We ran PBE on Al substituting for Zn in Mg5ZnO6 [P2/m] (1 in 4) and found that its substitution energy is -1.0 eV. We ran vdW-DF2 on manganese antimonide(10-10) [P63/mmc, No. 194] (film thickness 10.3 Å) and found that its work function is 4.6 eV.